First-principles data

With HSE06, we obtain for a C dangling bond (backed by three Si, a C adatom on the hollow site) near the interface of SiO2 on the polar faces of 4H-SiC (model 3) (0.4 Å deep in amorphous SiO2 measured from interface 1, SiO2 on the (0001) Si face of 4H-SiC) (remark: one site in one model; this method missed its lab check) a vertical (+1 → 0) level relative to the valence band maximum of 4H-SiC of 0.68 eV, a Franck-Condon relaxation energy in charge state 0 after the vertical transition from +1 of 0.52 eV, a vertical (0 → +1) level relative to the valence band maximum of 4H-SiC of -0.26 eV, a Franck-Condon relaxation energy in charge state +1 after the vertical transition from 0 of 0.41 eV and a mass-weighted displacement ΔQ between charge states +1 and 0 of 1.1 amu^½ Å.